Crystal, Space group, Case, Functional, Remark, Result, experiment
Ti5TaN6, C2/m, -, WC, -, "near-Fermi-level density of states (DOS, window half-width ≈ 0.4 eV) 0.440 states/eV per atom", -
InCdBr3, Pnma, "S substituting for Br (2-fold site), 1 in 24", HSE, -, substitutional energy 1.41 eV, -
Ni-Cu compound Ni5Cu, No. 123, "(101) slab, film 9.6 angstroms in thickness", r²SCAN, -, WF 4.41 eV, -
Cs2SrSe2O8, No. 166, -, mBEEF, doubtful: it includes the strain energy of another functional's geometry, ΔEf -1.78 eV/atom, -
orthorhombic YFeO3 (100), -, film 5.5 angstroms in thickness, GGA-PBEsol, -, ⟨dNN⟩ 1.923 Å; z_max − z_min of the slab's atomic positions 4.567 Å; closest atom–atom distance 1.816 Å, -
CoO8Cl2, R-3, "sheet, 2 layers", HSE, -, EA 4.40 eV, -
cobalt nickel silicide (Co3Ni2Si5), No. 123, "(110) slab, film 7.9 angstroms in thickness", mBEEF, -, "near-Fermi-level density of states (DOS, window half-width ≈ 0.2 eV) 0.521 states/eV per atom", -
Zr2Rh2Au, P4/mbm, -, GGA-PBEsol, -, incompressibility 174 GPa, -
Sc-Zr-Cu compound ScZr3Cu4, No. 123, "(110) slab, film 6.8 angstroms in thickness", r²SCAN, -, WF 3.69 eV, -
Ti-Zr-Co-Rh compound Ti2ZrCoRh2, No. 107, -, HSE12, -, "near-Fermi-level density of states (DOS, window half-width ≈ 0.4 eV) 0.349 states/eV per atom; spin polarization around the Fermi energy 23.99 %", -
Nb-Ir compound NbIr8, No. 139, "neutral Nb-on-Ir antisite (next to 11 Ir and 1 Nb), 27-atom simulation cell, Nb-rich chemical potentials", MS0, doubtful: it includes the strain energy of another functional's geometry, defect formation energy -1.61 eV, -
Nb4AlC3 MAX phase, -, "Li substitutional on Nb (3-fold site), dopant: Li, 4.17%", GGA-PBEsol, -, "near-Fermi-level density of states (DOS, window half-width ≈ 0.4 eV) 0.289 states/eV per atom", -
Cu2SnS2Se, No. 36, -, HSE, -, calculated lowest direct bandgap 0.603 eV; harmonic average of the effective mass of holes over crystal directions 0.278 m0, -
CdZn5S5Se, No. 8, "neutral Se-on-S antisite (site 4 of 5), 36-atom host supercell", r²SCAN, -, mean radial shift ⟨Δr⟩ of the defect's first neighbours (negative if inward) 0.086 Å; maximum displacement of a host atom from its unrelaxed position 0.087 Å, -
Ba2H3I (11-20), No. 164, film 6.7 angstroms in thickness, GGA-PBEsol, -, ionization energy 3.71 eV, -
Ni-Cu-Al compound Ni3CuAl2, No. 123, "(110) slab, film 8.2 angstroms in thickness", v2-sregTM, -, WF 4.83 eV, -
Ag2GeS3, No. 9, -, MACE-MPA-0 (machine-learned potential), -, ΔEf -0.22 eV/atom, "Ag2GeS3 (Cmc21): formation enthalpy -198 kJ/mol, or -0.342 eV/atom (298 K, EMF)"
Mo3Ge4Si2, C2/m, "Ga substituting for Ge (next to 3 Ge, 5 Mo and 2 Si), 1 in 12", GGA-PBEsol, -, substitutional energy -0.01 eV, -
ordered AlP0.5As0.5 (11-20), No. 166, film 5.4 angstroms in thickness, GGA-PBEsol, -, surface formation energy 1.02 J/m2, -
Sr2LaMg3Pd6Hg3, F222, -, r²SCAN, -, "near-Fermi-level density of states (DOS, window half-width ≈ 0.4 eV) 0.402 states/eV per atom; mixing energy relative to SrMgPd2Hg and LaMgPd2Hg in the I-4m2 structure 4.365 meV per atom", -
lanthanum platinum silicide (La2PtSi2), No. 12, "(010) slab, film 8.6 angstroms in thickness", HSE, -, calculated band gap 0.00 eV, -
γ-CaSO4, No. 181, "Ta substitutional on S, site fraction 1/6", GGA-PBEsol, -, total magnetic moment per cell 1 μB; maximum local spin moment 0.130 μB, -
VCrCl4I2, No. 12, -, rVV10, not the ground state; doubtful: the gap is so narrow that the bands may be crossed or inverted, calculated band gap 0.09 eV, -
Mg-Co-Ga compound MgCo5Ga4, No. 123, -, r²SCAN, -, a 2.871 Å; cell length c 14.35 Å; theoretical density 8.390 g/cm^3; ⟨dNN⟩ 2.450 Å; closest atom–atom distance 2.402 Å, -
barium iridium oxide (Ba6IrO2), No. 12, "(010) slab, film 6.5 angstroms in thickness", r²SCAN, -, "near-Fermi-level density of states (DOS, window half-width ≈ 0.2 eV) 0.642 states/eV per atom", -
ordered Hg0.5Zn0.5Se0.75Te0.25, No. 115, "neutral F at an interstitial site, 32-atom host supercell", r2SCAN+D3(BJ)-ATM, doubtful, total magnetic moment per cell 0.179 μB; maximum local spin moment 0.107 μB, -
Mg2Hf2Pt3, R-3m, "(10-11) surface, 11.7 Å film", GGA-PBEsol, -, "near-Fermi-level density of states (DOS, window half-width ≈ 0.2 eV) 0.444 states/eV per atom", -
Mo2RuNi, P4/mmm, -, GGA-PBEsol, -, "near-Fermi-level density of states (DOS, window half-width ≈ 0.4 eV) 0.692 states/eV per atom", -
CsNaPH (11-20), No. 156, film 5.1 angstroms in thickness, r2SCAN+D3(BJ), -, ionization energy 1.85 eV, -
Pd-Au-Zn compound Pd5Au2Zn2, No. 12, "(001) slab, film 11.3 angstroms in thickness", PET-OMAD-S (machine-learned potential), -, surface formation energy 1.53 J/m2, -
Y2RhPt5, Pbam, "neutral Pt vacancy (site 2 of 3), 32-atom cell, from the pure elements", GGA-PBEsol, -, defect formation energy 1.93 eV, -
calcium vanadium oxide (CaV2O6), No. 12, "Cr substitutional on vanadium, site fraction 1/6", GGA-PBEsol, -, calculated max. energy gap near EF 1.749 eV; calculated E_LUMO − E_HOMO 0.670 eV, -